First-principles data

We ran DFT-PBE on the neutral oxygen self-interstitial (O$_{\mathrm{i}}$) in LaScNb$_{2}$O$_{8}$ (I$\bar{4}$) (24-atom host supercell) and found that its maximum host-atom displacement is 0.289 angstrom.
We ran DFT-PBE on neutral nitrogen in an interstitial position (N$_{\mathrm{i}}$) in alpha-Al (27-atom host supercell) and found that its maximum host-atom displacement is 0.120 angstrom.